DFT results

r²SCAN+rVV10 run on low-cristobalite SiO2(101) carrying 4.9 single (Q³) SiOH groups per 100 Å², reaction O-SiH3* + MeOH → O-SiH2(OMe)* + H2 (co-reactant's ligand exchange; following O-H* + SiH3(NiPr2) → O-SiH3* + HNiPr2; the grafted Si is bonded to one O of the surface), 1.63 nm² surface cell finished: ε_HOMO of the product slab relative to the vacuum level after removal of any volatile product = -7.52 eV, lowest unoccupied orbital energy of the slab on the vacuum scale after the step, once any gaseous product has left = -1.24 eV, post-step minus pre-step surface dipole moment per cell (outward positive, any released gas excluded) = 0.20 e Å
r²SCAN+rVV10 run on β-Si3N4(10-10) with NH2 and NH coverages of 4.5 and 4.5 nm⁻², etch step (*N)SiF3 + HF(g) + H2O(g) → *NH + H2O(g) + SiF4(g) (HF breaking the last Si-N back bond, with H2O as the proton's relay; once the site has reacted with 2 HF; the site also has a dative bond to *NH2), 1.32 nm² supercell finished: E_HOMO − E_vac of the slab before reaction = -4.98 eV, E_LUMO − E_vac of the slab before reaction = -0.89 eV, position of the slab's highest occupied electronic level after the step and loss of any gaseous product (vacuum level set to zero) = -4.79 eV, bottom of the slab's unoccupied states relative to vacuum at the end of the step, with any evolved gas removed = -0.76 eV